{"compound": "gaseous GeH2(NHMe2)⁺", "system": "doublet, cation of: (dimethylamine)dihydridogermanium", "method": "ωB97X-D3(BJ)", "q_Hirshfeld(Ge) [e]": 0.44, "partial charge (Hirshfeld) per terminal H on the central Ge [e]": -0.01, "Hirshfeld charge on the dimethylamine ligand [e]": 0.57, "Hirshfeld atomic spin population of germanium": 0.78, "Hirshfeld spin population of each monatomic H ligand on the central Ge": 0.07, "Hirshfeld spin population on the dimethylamine ligand": 0.08}